## In2MoO6 (C2/c)
DFT-r2SCAN results
cell volume per atom: 12.4 Å³/atom

## tetragonal AgCuAl$_{2}$S$_{4}$ (I$\bar{4}$, no. 82)
DFT-r2SCAN results
cell volume per atom: 19.7 Å³/atom